At the ωB97X-D3(BJ) level, the gas-phase oxidative addition Ru(CO)4 + CH3CH2I → Ru(C2H5)I(CO)4 shows a C-I distance (broken bond, in the product) of 3.35 Å, a C-I Mayer bond order (broken bond, in the product) of 0.00, a Ru-C distance (new bond in the product) of 2.18 Å, a Ru-C Mayer bond order (new bond in the product) of 0.83, a Ru-I distance (new bond in the product) of 2.69 Å and a Ru-I Mayer bond order (new bond in the product) of 0.86.
At the ωB97X-D3(BJ) level, gaseous CI3⁺ (singlet, cation of: triiodomethyl radical) shows a C-I distance (center to ligand) of 2.001 Å and a I-C-I angle of 120 degrees.
At the ωB97X-D3(BJ) level, the transition state of the gas-phase oxidative addition RhCl(CO) + CH3CH2I → Rh(C2H5)ClI(CO) (singlet path) shows a C-I distance (breaking bond) of 2.40 Å, a C-I Mayer bond order (breaking bond) of 0.69, a Rh-C distance (forming bond) of 2.31 Å, a Rh-C Mayer bond order (forming bond) of 0.35, a Rh-I distance (forming bond) of 2.60 Å and a Rh-I Mayer bond order (forming bond) of 0.65.
At the ωB97X-D3(BJ) level, the formation of Mo(C₂H₅)I(CO)₅ from Mo(CO)₅ and CH₃CH₂I by gas-phase oxidative addition (remark: a species has a lower, rearranged form) shows a C-I distance (broken bond, in the product) of 4.90 Å, a C-I Mayer bond order (broken bond, in the product) of 0.03, a Mo-C distance (new bond in the product) of 2.36 Å, a Mo-C Mayer bond order (new bond in the product) of 0.81, a Mo-I distance (new bond in the product) of 2.79 Å and a Mo-I Mayer bond order (new bond in the product) of 0.91.
At the ωB97X-D3(BJ) level, the transition state of the gas-phase oxidative addition Rh(C2H4)Cp + CH3CH2I → Rh(C2H4)(C2H5)CpI (singlet-state reaction) shows a C-I distance (breaking bond) of 2.40 Å, a C-I Mayer bond order (breaking bond) of 0.67, a Rh-C distance (forming bond) of 2.59 Å, a Rh-C Mayer bond order (forming bond) of 0.28, a Rh-I distance (forming bond) of 2.65 Å and a Rh-I Mayer bond order (forming bond) of 0.58.